{"compound": "ZrSiO4", "space_group": "I41/amd", "system": "interstitial Pt", "method": "DD-RSH-CAM", "remark": "a lower state may be missing; spin-orbit coupling matters here, and is left out; less sure for a partly filled d or f shell; the carriers may be the host's own; a charge may not be stable; this method missed its lab check", "(2−/3−) CTL above the VBM [eV]": 7.31, "(2−/3−) CTL below the CBM [eV]": 0.69}
{"compound": "4H-SiC", "space_group": "P63mc", "system": "Si on C's site next to interstitial F, on the hexagonal site of C, net spin 1 μB at charge 0 and 0 μB at charge -1", "method": "hybrid DFT (HSE06)", "remark": "one charge is never the lowest (negative U)", "(0/1−) CTL above the VBM [eV]": 1.20, "(0/1−) CTL below the CBM [eV]": 1.94}
{"compound": "InAl3P4", "space_group": "P-43m, #215", "system": "fluorine replacing phosphorus, ordered phase of the alloy", "method": "r2SCAN with HSE06 band edges", "remark": "the host's gap may be too narrow", "(2+/0) CTL above the VBM [eV]": 0.90, "(2+/0) CTL below the CBM [eV]": 1.51}
{"compound": "Si (silicon)", "system": "complex of an indium substitutional and a platinum substitutional, net magnetization 0 μB (q = +1), 1 μB (q = 0)", "method": "DFT (r2SCAN)", "remark": "this method missed its lab check", "(1+/0) CTL above the VBM [eV]": 0.27, "(1+/0) CTL below the CBM [eV]": 0.51}
{"compound": "monoclinic hafnium oxide", "space_group": "P21/c, #14", "system": "complex of niobium replacing hafnium and yttrium replacing hafnium, lowest-energy structure taken separately for each charge", "method": "DFT (r2SCAN)", "remark": "its two charges lie on unlike sites or axes; not checked against measurements", "(0/1−) CTL above the VBM [eV]": 3.40, "dε(0/-1)/dP, referenced to the VBM [meV/GPa]": 17, "d[E_C − ε(0/-1)]/dP [meV/GPa]": -12}
{"compound": "zinc-blende GaAs", "space_group": "F-43m", "system": "interstitial Fe, in its lowest form at each charge", "method": "DD-r2SCAN", "(2+/1+) CTL above the VBM [eV]": 0.14, "dε(+2/+1)/dP, referenced to the VBM [meV/GPa]": -46, "d[E_C − ε(+2/+1)]/dP [meV/GPa]": 159}
{"compound": "rhombohedral LaAlO3", "space_group": "R-3c", "system": "Ni on Al's site, in its lowest form at each charge", "method": "DFT (r2SCAN)", "remark": "not checked against measurements", "(1+/0) CTL above the VBM [eV]": 1.08}
{"compound": "cubic yttrium oxide", "system": "germanium replacing yttrium, Y site with 6 O ligands, mean bond length 2.28 Å, net spin moment 1 μB when the charge is 0 and 0 μB when it is -1", "method": "DD-r2SCAN", "remark": "one charge is never the lowest (negative U)", "(0/1−) CTL above the VBM [eV]": 3.90, "(0/1−) CTL below the CBM [eV]": 2.92}
{"compound": "3R-molybdenum disulfide", "space_group": "R3m, #160", "system": "cerium replacing molybdenum", "method": "r2SCAN+rVV10 with HSE06 band edges", "remark": "less sure for a partly filled d or f shell; not checked against measurements", "(1−/2−) CTL above the VBM [eV]": 0.52, "(1−/2−) CTL below the CBM [eV]": 0.91}
{"compound": "zinc-blende boron arsenide", "system": "copper replacing boron, net magnetization 2 μB (q = 0), 1 μB (q = -1)", "method": "DD-r2SCAN", "remark": "the spin is unsure", "(0/1−) CTL above the VBM [eV]": 0.45, "(0/1−) CTL below the CBM [eV]": 1.43}
{"compound": "HfZrO4", "space_group": "Pc", "system": "N on O's site next to Ti on Hf's site, an ordered alloy, in its lowest form at each charge", "method": "DFT (r2SCAN)", "remark": "not checked against measurements", "(3+/1+) CTL above the VBM [eV]": 1.18, "dε(+3/+1)/dP, referenced to the VBM [meV/GPa]": -7, "d[E_C − ε(+3/+1)]/dP [meV/GPa]": 20}
{"compound": "AlN (aluminum nitride)", "system": "complex of calcium replacing aluminum and oxygen replacing nitrogen, lowest-energy structure taken separately for each charge", "method": "DFT (r2SCAN)", "remark": "not checked against measurements", "(1+/0) CTL above the VBM [eV]": 0.10, "dε(+1/0)/dP, referenced to the VBM [meV/GPa]": -1, "d[E_C − ε(+1/0)]/dP [meV/GPa]": 43}
{"compound": "interstitial Mn inside the layer in free-standing monolayer 2H-MoSe2", "method": "rev-vdW-DF2", "remark": "the same atoms are lower as another defect; such values missed their lab check", "(1+/0) CTL above the VBM [eV]": 0.46, "(1+/0) CTL below the CBM [eV]": 1.03, "vacuum-aligned ε(+1/0) [eV]": -5.07}
{"compound": "an adatom of Sb on free-standing monolayer 1T-ZrS2", "method": "r2SCAN+rVV10", "remark": "such values missed their lab check", "(2+/1+) CTL above the VBM [eV]": 0.66, "(2+/1+) CTL below the CBM [eV]": 0.88, "vacuum-aligned ε(+2/+1) [eV]": -6.14, "(1+/0) CTL above the VBM [eV]": 1.23, "(1+/0) CTL below the CBM [eV]": 0.31, "vacuum-aligned ε(+1/0) [eV]": -5.57}
{"compound": "low quartz (silica)", "system": "complex of aluminum replacing silicon and carbon replacing silicon, net magnetization 2 μB (q = +1), 1 μB (q = 0)", "method": "DD-r2SCAN", "(1+/0) CTL above the VBM [eV]": 2.16, "(1+/0) CTL below the CBM [eV]": 8.43}
{"compound": "Mg3CdTe4", "space_group": "P-43m, #215", "system": "bismuth replacing cadmium, ordered phase of the alloy", "method": "hybrid DFT (HSE06)", "remark": "spin-orbit coupling matters here, and is left out; the host's gap may be too narrow", "(1+/0) CTL above the VBM [eV]": 1.84, "(1+/0) CTL below the CBM [eV]": 0.91, "(0/1−) CTL above the VBM [eV]": 2.22, "(0/1−) CTL below the CBM [eV]": 0.53}